Computed values

* CGe6Si3 (R3m), +2% [0001] uniaxial strain: DFT-PBEsol N(E) within ~0.2 eV of E_F 0.077 states/eV per atom, energy difference ΔE with respect to the unstrained lattice 4.206 meV/atom, stress along the uniaxial loading direction (positive for tension) 3.452 GPa
* In5LaMn (P4/mmm): AM05 N(E) within ~0.2 eV of E_F 0.639 states/eV per atom, spin polarization around the Fermi energy -30.15 %, max. atomic spin moment m_s 2.926 Bohr magnetons